Q: What does HSE06 hybrid DFT give for a V_Rh (q = 0) center in RhAuCuZn (space group F-43m) (32-atom cell)?
A: The N(E) within ~0.4 eV of E_F is 0.214 states/eV per atom.

Task: estimate the GGA-PBEsol result for a V_Mg (q = 0) center in MgScNi4 (space group F-43m) (24-atom cell, from the pure elements).
Answer: formation enthalpy 2.1 eV